Task: estimate the LAK ΔSCF on r²SCAN geometries result for an O atom (of a hydroxyl; neighbours Zn at 1.97 Å (which has 4 O), Zn at 1.97 Å (4 O), Zn at 2.10 Å (4 O); H at 0.986 Å; 0.99 Å from the defect) at interstitial H (charge +1; as a hydroxyl; nearest metals Zn at 2.4 Å, Zn at 2.5 Å, Zn at 2.6 Å, Ga at 2.9 Å and Zn at 3.2 Å) in amorphous In-Ga-Zn oxide (In:Ga:Zn = 2:1:3) (remark: a learned potential made the glass; includes a lasting rearrangement of the glass; without the cell's charged background, about 0.2 eV higher per unit of positive charge).
Answer: EB(O 1s) − ⟨EB(O 1s, defect-free film)⟩ 2.15 eV